* SiSe (space group Cmc21): HSE06 with spin–orbit coupling intrinsic S at 600 K -267 uV/K, intrinsic S at 900 K -185 uV/K